Calculated properties

Cs₂Cu₂Mo₃O₁₂ [P2₁2₁2₁] by r2SCAN+U => density 4.49 g/cm^3, decomposition energy (negative if stable) 27 meV atom⁻¹